Calculated properties

formula  system  method  result
gaseous Hf(OMe)4(CO)⁻  doublet, anion of: carbonyltetramethoxohafnium  ωB97X-D3(BJ)  shortest distance from the central hafnium atom to a ligand oxygen atom 1.994 Å; longest Hf(center)–O(ligand) distance 2.018 Å; distance from central Hf to ligand C 2.280 Å; smallest C–Hf–O bond angle 81 degrees; maximum C-Hf-O angle 125 degrees; smallest oxygen–hafnium–oxygen angle 92 degrees
gaseous Hf(OMe)4(PMe3)  -  PBE0-D3(BJ)  shortest Hf-O distance, centre to ligand 1.926 Å; r_max(Hf–O), central atom to ligand 1.966 Å; interatomic distance between the central hafnium atom and the phosphorus atom of the ligand 2.836 Å; IAO net atomic charge on the central hafnium atom 1.49 e; central-atom Hf charge from Bader charge analysis 2.66 e
gaseous Hf(OMe)4(AsH3)⁻  doublet, rearranged, anion of: (arsine)tetramethoxohafnium  ωB97X-D3(BJ)  distance between the closest pair of hafnium and oxygen atoms 2.000 Å; Hf–As separation 2.900 Å